Calculated properties

Task: estimate the r2SCAN result for ScAlN2 [No. 59] (uniaxial [100] strain of +1.5%).
Answer: lattice parameter a 3.052 Å, lattice parameter b 4.360 Å, cell length c 6.018 Å, crystallographic density Dx 4.146 g/cm3, average nearest-neighbor distance ⟨dNN⟩ 2.090 Å and shortest bond length from N to its first coordination sphere 2.043 Å

Q: What does r2SCAN give for Mo3WO12 [No. 8] (external pressure of 6 GPa)?
A: The lattice parameter a is 10.59 Å, the lattice parameter b is 10.58 Å, the cell length c is 3.866 Å, the crystallographic density Dx is 5.092 g/cm3, the average nearest-neighbor distance ⟨dNN⟩ is 1.753 Å and the shortest bond length from Mo to its first coordination sphere is 1.722 Å.

Task: estimate the HSE06 result for Sc2AlN3 [No. 139].
Answer: lattice parameter a 3.111 Å, cell length c 12.99 Å, crystallographic density Dx 4.199 g/cm3, average nearest-neighbor distance ⟨dNN⟩ 2.085 Å, shortest bond length from N to its first coordination sphere 2.063 Å and maximum first-shell bond length around nitrogen 2.325 Å

Q: What does rev-vdW-DF2 give for WSTe [No. 160] (external pressure of 0.5 GPa)?
A: The lattice parameter a is 3.346 Å, the cell length c is 19.64 Å, the crystallographic density Dx is 8.983 g/cm3, the average nearest-neighbor distance ⟨dNN⟩ is 2.533 Å, the shortest bond length from S to its first coordination sphere is 2.437 Å and the maximum first-shell bond length around sulfur is 2.437 Å.

Task: estimate the r2SCAN result for Nb8AsP7 [No. 35].
Answer: lattice parameter a 6.702 Å, lattice parameter b 6.722 Å, cell length c 11.48 Å, crystallographic density Dx 6.646 g/cm3, average nearest-neighbor distance ⟨dNN⟩ 2.542 Å and shortest bond length from P to its first coordination sphere 2.536 Å

Task: estimate the r2SCAN result for Te [P3121].
Answer: lattice parameter a 4.603 Å, cell length c 5.914 Å, crystallographic density Dx 5.859 g/cm3, average nearest-neighbor distance ⟨dNN⟩ 2.834 Å, shortest bond length from Te to its first coordination sphere 2.834 Å and maximum first-shell bond length around tellurium 2.834 Å
Experiment gives it a = 4.45, c = 5.91 Å (298 K) and a density of 6.2 g/cm³ (trigonal, 298 K).

Q: What does r2SCAN give for TlInSeCl6 [No. 82] (uniaxial [001] strain of -1.6%)?
A: The lattice parameter a is 7.050 Å, the cell length c is 9.756 Å, the crystallographic density Dx is 4.184 g/cm3, the average nearest-neighbor distance ⟨dNN⟩ is 2.651 Å, the shortest bond length from Tl to its first coordination sphere is 3.483 Å and the maximum first-shell bond length around thallium is 3.525 Å.

Task: estimate the r²SCAN+D3(BJ) result for gamma-indium monoselenide [No. 160] (-1% biaxial strain parallel to (0001)).
Answer: lattice parameter a 3.983 Å, cell length c 25.50 Å, crystallographic density Dx 5.512 g/cm3, average nearest-neighbor distance ⟨dNN⟩ 2.635 Å, shortest bond length from In to its first coordination sphere 2.635 Å and maximum first-shell bond length around indium 2.785 Å
Experiment gives unstrained InSe (rhombohedral, R3m) a density of 5.53 g/cm³. Experiment gives unstrained InSe (γ, R3m) a = 4.001 Å (single crystal).